DFT results

[r²SCAN+rVV10] Cl monomer on bare NiAl(110) (remark: not checked against measurements): adsorption energy from the free atom (negative if bound) = -3.403 eV
[GGA-PBEsol] adsorbed Ti monomer on compressively strained Cu(110) (1.5%, biaxial) (remark: the same calculation in r2SCAN+rVV10 missed its lab check on metal adatoms): adsorption energy from the free atom (negative if bound) = -4.612 eV